formula	symmetry	system	method	remark	result
polar Pca2₁ phase of ZrO₂ with 6.25 cat.% Ba and compensating vacancies on 3.12% of O sites	-	film orientation (001), 0% biaxial strain, single quasi-random Zr₃₀Ba₂O₆₂ supercell, lowest unconstrained path located for switching 32 formula units	r2SCAN+rVV10	-	volume per cation site (TS) 34.42 Å³; calculated VBM–CBM gap (at the transition state) 4.15 eV
a single Ni adatom on Ta(100)	-	-	PBEsol	the same calculation in r2SCAN+rVV10 missed its lab check on barriers	lowest hopping diffusion barrier 1.321 eV; surface exchange barrier 1.766 eV
amorphous InGaZnO₄ generated with a cooling rate of 270 K/ps	-	O atom (bonded to 2 In and 2 Ga; 2.66 Å from the defect) at an O vacancy with one H 4.6 Å away (charge +1; as H on metal; the missing O was bonded to 1 In and 3 Zn; the metals nearest to the vacant site are Zn at 1.9 Å, Zn at 2.3 Å, In at 2.6 Å, Zn at 2.9 Å and Ga at 3.2 Å)	HSE06 on r2SCAN geometries	such values missed their lab check; a learned potential made the glass; includes a lasting rearrangement of the glass	oxygen-17 quadrupolar coupling C_Q 4.07 MHz
Ru	P6₃/mmc	Co solute atom at an Ru lattice site, coherent TB on (101̄1),	r2SCAN	not checked against measurements	ΔE_seg (smaller-volume site in the fault plane, negative = segregation favored) -0.380 eV
ZrHfO₄	Pc	Rh at the Hf position, N↑ − N↓ equivalent to 1 μB at q = 0 and 0 μB at q = -1	r2SCAN	such energies were too low in their lab check	Eem for electron capture at q = 0 (vertical, if radiative) 2.22 eV; vertical photoionization energy for electron emission from charge state -1 3.86 eV
SiF4 adsorbed on Ru/Si-terminated CsCl-type RuSi(110) precovered with 12.3 F per nm²	-	0.97 nm² cell	rev-vdW-DF2	this method missed its lab check on clean surfaces; the surface itself rearranges; the layer rearranges into a lower form than its reference; an adsorbed state may be short-lived; the layer has a lower arrangement that the search missed; may include a further rebuilding of the surface	E_ads (negative if bound) -0.36 eV; E_ads − E_ads(clean surface), positive if weaker -0.16 eV
gaseous Co(CO)3(NO)	-	-	r2SCAN-D4//PBE0-D3(BJ)	the program warned about an electronic state	energy of the triplet relative to the broken-symmetry singlet 136.0 kJ/mol
monoclinic ZrO₂	P2₁/c	Ti at the Zr position, charge -1, spin 1/2, about C1 symmetry, nucleus: Zr with 7 O at 2.06 to 2.29 Å, 3.43 Å from the atom with the most spin	r2SCAN on HSE06 geometries	hardly checked against measurements for such a metal; the isotropic part lacks core polarization; in a test radical the isotropic part was over 25% off the all-electron value	anisotropic component (A∥ − A_iso)/2 of the ⁹¹Zr hyperfine tensor -0.24 MHz